Calculated properties

Task: estimate the DFT (PBEsol) result for Co substituting for Pt in Fe4Pt (I4/m) (1 in 5).
Answer: density of states within about 0.4 eV of the Fermi level 0.813 states/eV per atom, spin polarisation near the Fermi level -19.88 %, net spin moment of the cell 55.74 μB and largest spin moment on one atom 2.662 μB

Q: What does DFT (r2SCAN) give for CdHg6SeTeS5 (Cm)?
A: The volume is 28 Å³/atom.

Q: What does hybrid DFT (HSE06) give for neutral antisite Nb on the Al sublattice in AlCr3Nb2 (No. 166) (24-atom cell)?
A: The density of states within about 0.4 eV of the Fermi level is 0.455 states/eV per atom.

Q: What does DFT (r2SCAN) give for a neutral H interstitial in Ca2Pt3AlGe4 (P-4m2) (30-atom cell, from the pure elements)?
A: The formation energy is 0.4 eV.

Task: estimate the DFT (r2SCAN) result for the (100) surface of ScCuOS (P4/nmm) (7.2 Å film) (remark: doubtful: the cells may differ in a second way, such as a distortion that only some of them made, so their differences needn't come from the stated change).
Answer: electron affinity 2.3 eV

Task: estimate the SOGGA11 result for Al3Cu2PtTi4 (No. 38) (remark: doubtful: it includes the strain energy of another functional's geometry).
Answer: formation energy -0.4 eV/atom

Task: estimate the r2SCAN+SOC result for a neutral interstitial H atom in AlGa4In2Sb7 (No. 44) (28-atom cell, from the pure elements) (remark: doubtful: it includes the strain energy of another functional's geometry).
Answer: formation energy 1.5 eV

Task: estimate the DFT (PBEsol) result for Pd4Sc5Zn (No. 123).
Answer: density of states within about 0.2 eV of the Fermi level 0.743 states/eV per atom

Q: What does PBEsol+DMFT give for the (11-20) surface of Hf3TiAs4 (P3m1) (3.7 Å film)?
A: The calculated band gap is 0.0 eV.

Q: What does optB88-vdW give for GeNi2Pt2Si (No. 99)?
A: The density of states within about 0.4 eV of the Fermi level is 0.215 states/eV per atom.

Task: estimate the hybrid DFT (HSE06) result for the (110) surface of MgZn2Te3 (Cmc21) (12.8 Å film).
Answer: ionization potential 6.0 eV

Task: estimate the MS0 result for AsIn3Sb2 (No. 156).
Answer: calculated gap between filled and empty levels 0.000 eV